Computed values

Zn-Hf co-doped wurtzite GaN with 8.33% Zn and 8.33% Hf on the cation sites ((0001) film at +2% biaxial strain, one quasi-random Ga40Zn4Hf4N48 cell, lowest unconstrained path found for polarization reversal in 48 formula units) was studied in PBEsol (remark: not checked against measurements; a harder search found a lower structure), where its switching barrier equals 93.3 meV per formula unit.
The point defect Zr_C in cubic C (space group No. 227) (net spin 0 μB at charge 0 and 1 μB at charge -1) was studied in DD-r2SCAN (remark: such values missed their lab check), where its vertical photoionization energy (electron release from charge -1) equals 0.73 eV and its vertical emission energy if radiative (hole capture at charge -1) equals 4.86 eV.
CH3OH/Ru(10-15) precovered with dmpd at a density of 1.2 nm⁻² (1.69 nm² cell, dmpd: 2,4-dimethylpentadienyl) was studied in r2SCAN+rVV10//rev-vdW-DF2 (remark: the same calculation in rev-vdW-DF2 missed its lab check on clean surfaces; the clean surface's cell may differ in width), where its change in adsorption energy from the clean surface (positive if weaker) equals 0.08 eV.
SiHCl3 adsorbed on hydroxylated β-Ga2O3(010) with 5.8 terminal OH and 5.8 bridging OH per nm² (coverage 0.73 per nm², intact) was studied in r2SCAN+rVV10 (remark: not checked against measurements; at best metastable, as a reacted form is lower in r2SCAN+rVV10; a bond of the surface opens), where its adsorption energy (negative if bound) equals -1.48 eV.
Within r²SCAN, interstitial Ar in B-Nb2O5 (space group C2/c) is found to have a distance from the Ar atom to its nearest neighbour, O (charge +4) of 2.49 Å and a distance from the Ar atom to its nearest neighbour, O (charge 0) of 2.39 Å.
TiI4 adsorbed on Al-terminated γ-TiAl(110) precovered with 17.5 Al per nm² (1.37 nm² cell) was studied in rev-vdW-DF2 (remark: an adsorbed state may be short-lived; it may split as it lands), where its net Bader charge on the adsorbate equals -1.58 e, its work function change on adsorption equals -0.07 eV and its highest harmonic wavenumber of the adsorbate equals 176 cm-1.
A Si_Ga-V_Ga pair in zinc-blende GaAs (charge -1, spin 1/2, about C1 symmetry, nucleus: As with 4 Ga at 2.45 to 2.47 Å, 4.09 Å from the atom with the most spin) was studied in DD-PBE0 on HSE06 geometries (remark: the isotropic part lacks core polarization), where its isotropic ⁷⁵As hyperfine coupling a equals 13.8 MHz and its axial ⁷⁵As hyperfine coupling b (A∥ = a + 2b) equals 13.4 MHz.
gas-phase ligand exchange between TaH2F3 and BH3 to form TaH3F2 and BH2F was studied in collision-limit rate theory on CCSD(T)//ωB97X-D3(BJ) (remark: not checked against measurements; no saddle was found, and the real rate may be far lower; the pair may be trapped as a complex), where its log10 of an upper bound on the rate constant in cm³ molecule⁻¹ s⁻¹ (100 °C, high-pressure limit) equals -10.9, its log10 of an upper bound on the rate constant in cm³ molecule⁻¹ s⁻¹ (200 °C, high-pressure limit) equals -10.4, its log10 of an upper bound on the rate constant in cm³ molecule⁻¹ s⁻¹ (300 °C, high-pressure limit) equals -10.0 and its log10 of an upper bound on the rate constant in cm³ molecule⁻¹ s⁻¹ (400 °C, high-pressure limit) equals -9.8.